{"compound": "FeSi-type RuSi", "space_group": "P2₁3", "system": "V_Ru (q = 0) defect, 32-atom cell, Si-rich", "method": "PW91", "remark": "doubtful: it includes the strain energy of another functional's geometry", "formation energy [eV]": 0.0}
{"compound": "Al₃In", "space_group": "R3̄m", "system": "Pb_In defect, under -1.5% of biaxial strain in the (111) plane, 1 in 9", "method": "DFT-PBE", "lattice parameter a [Å]": 5.923, "cell length c [Å]": 7.656, "⟨dNN⟩ (dopant site, 12-fold coordination) [Å]": 3.079, "change in average atomic volume [%]": 0.825}
{"compound": "Sn₂S₂SeTe", "space_group": "P3m1", "system": "Bi_Te defect, under +1% of biaxial strain in the (0001) plane (on the ordered crystal's own axes), 1 in 4", "method": "PBE+D3(BJ)", "substitution energy E_sub [eV]": 0.3}
{"compound": "InGaS₃(112̄0) surface", "space_group": "R3c", "system": "12.7 Å film", "method": "PBE0@PBE", "electron affinity (EA) [eV]": 4.5}